Simulation summary

Cd3BeTe4 (space group P-43m, #215), Cd-on-Te antisite defect
functional: r2SCAN+rVV10 with HSE06 band edges
zero-phonon line for electron capture in charge state +1: 1.26 eV
E_rel (e⁻ capture at q = +1): 0.60 eV
⟨ħω⟩ (e⁻ capture, initial q = +1): 20 meV
Huang–Rhys factor (lower bound) for electron capture in the +1 charge state: 29.5
classical nonradiative multiphonon (NMP) barrier for electron capture in charge state +1: 0.18 eV
free-to-bound emission peak (radiative electron capture, initial q = +1): 0.66 eV

MgMoN2 (space group P63/mmc, #194), Mo vacancy defect
functional: r2SCAN with HSE06 band edges
remark: further charges may be stable
zero-phonon line for electron capture in charge state -1: 0.88 eV
E_rel (e⁻ capture at q = -1): 0.15 eV
⟨ħω⟩ (e⁻ capture, initial q = -1): 65 meV
Huang–Rhys factor (lower bound) for electron capture in the -1 charge state: 2.2
classical nonradiative multiphonon (NMP) barrier for electron capture in charge state -1: 0.92 eV
free-to-bound emission peak (radiative electron capture, initial q = -1): 0.73 eV